Simulation summary

Formula, Symmetry, System, Functional, Result
MoTa2Hf, "P4/mmm, no. 123", -, r2SCAN meta-GGA, volume 18.3 Å³/atom
AuCoS2, P63/mmc, -, HSE06 hybrid DFT, formation energy -0.47 eV/atom
Ag2TeI4, "I4/m, no. 87", -, MACE-MPA-0 (machine-learned potential), lowest optical phonon at the zone centre (negative if imaginary) 31.97 cm⁻¹
AlGaZn2Ca, "I-4m2, no. 119", -, r2SCAN+SOC, density of states within about 0.2 eV of the Fermi level 0.324 states/eV per atom
Al2SSe2, "Imm2, no. 44", -, DFT (PBEsol), static dielectric constant 8.7
CdZn3SSeTe2, "Cm, no. 8", -, Stillinger-Weber (force field), bulk modulus 69 GPa
BaCsCO3F, "P-6m2, no. 187", -, DFT (PBEsol), elastic constant C33 77.63 GPa; elastic constant C44 11.92 GPa; Poisson's ratio (Hill average) 0.317; longitudinal speed of sound in a polycrystal 3.860 km/s; transverse speed of sound in a polycrystal 1.996 km/s; elastic Debye temperature 247.9 K
Mg3SSeTe, Cm, -, DFT (PBEsol), static dielectric constant 7.6
HfV3P2, I4mm, +1.5% biaxial strain in the (110) plane, HSE06 hybrid DFT, "density of states within about 0.2 eV of the Fermi level 0.489 states/eV per atom; energy relative to the unstrained cell 9.249 meV/atom; mean in-plane stress, positive in tension 6.937 GPa"
KCsC8N6, "Cm, no. 8", -, r2SCAN meta-GGA, formation energy 0.03 eV/atom
ScGaAl2N4, P3m1, -0.5% uniaxial strain along [0001], DFT (PBEsol), calculated band gap 2.97 eV
Sr2PtCo3, R-3m, -, r2SCAN meta-GGA, formation energy 0.01 eV/atom